HSE12s run on ScPt2Ga (I4/mmm) finished: DOS near EF (about ±0.2 eV) = 0.136 states/eV per atom
rVV10 run on HfNbSe₃Te (P3m1, no. 156) finished: softest optical mode frequency at q = 0 (negative if unstable) = 24.21 1/cm
r2SCAN meta-GGA run on TiCu₃ (Fm3̄m, no. 225) finished: theoretical density = 7.857 g/cm^3, nearest-neighbor distance averaged over all atoms = 2.539 Å, lattice parameter a = 5.864 Å, mean Ti-site bond distance (CN = 8) = 2.539 Å
PET-OMat-S (machine-learned potential) run on Hf₂TaNbC₄ (P2/m, no. 10) finished: enthalpy of formation = -0.83 eV atom⁻¹
HSE06+D3(BJ) run on Hf₃S₃Se₂Te (P3m1, no. 156) finished: theoretical Eg = 0.00 eV
HSE06 hybrid DFT run on hexagonal diamond Si (P63/mmc) finished: theoretical lowest direct band-gap energy E_dir = 1.718 eV; vs experiment: Si (phase not stated): smallest direct gap 3.4 eV (4.2 K, at the Γ point)
r2SCAN meta-GGA run on K2NaRhH6 (P-3m1) finished: lattice parameter a = 5.821 Å, cell parameter along the c axis = 5.624 Å, theoretical density = 2.115 g/cm^3, nearest-neighbor distance averaged over all atoms = 1.942 Å, average nearest-neighbor distance around K (CN = 9) = 2.855 Å
M06 run on Ba₂SrAs₂ (P3̄m1, no. 164), ε_biax = +1.5% in the (0001) plane finished: theoretical lowest direct band-gap energy E_dir = 1.606 eV
PET-OMat-S (machine-learned potential) run on Sc3RuPt2 (P4/mmm) (remark: without LO-TO splitting) finished: top zone-centre optical mode = 304 1/cm
r²SCAN+D3(BJ)-ATM run on KNaGe₂H₆ (Pm, no. 6) finished: static k value = 10.0
r2SCAN meta-GGA run on Ti₄InGa (C2/m, no. 12) (remark: doubtful: it relaxed to a cell whose proportions differ from the given one's by over 8%) finished: elastic-constant Debye temperature TD = 384.7 K
PET-MAD-S 1.6 (machine-learned potential) run on GaAl₂As₃ (Cmc2₁, no. 36) finished: polycrystalline shear modulus in the Voigt-Reuss-Hill approximation = 39.87 GPa, E_Hill = 100.0 GPa, Poisson's ratio (Voigt–Reuss–Hill average) = 0.255, empirical Vickers hardness estimate = 6.020 GPa, polycrystalline longitudinal elastic wave velocity vl = 5.363 km s⁻¹, aggregate shear-wave velocity VS = 3.078 km s⁻¹
r2SCAN meta-GGA run on ramsdellite titania, under biaxial strain of +2.4% in the (100) plane, other dimensions fixed finished: static k value = 118.4; vs experiment: unstrained TiO2 (phase not stated): static permittivity 85 (ceramic, 298 K)
HSE06+BSE run on Lu₂MoO₆ (I4̄2m, no. 121) (remark: doubtful) finished: binding energy of the lowest Q = 0 exciton = 1.351 eV, lowest bright exciton energy = 4.423 eV, n(589 nm) with excitonic effects = 2.119
DFT (PBEsol) run on Pd2AgSb (Fm-3m) finished: bulk elastic modulus = 146 GPa
DFT (PBEsol) run on ZrGeO₄ (zirconium orthogermanate) (Cmmm, no. 65), under biaxial strain of +1.5% in the (001) plane, other dimensions fixed finished: theoretical Eg = 1.25 eV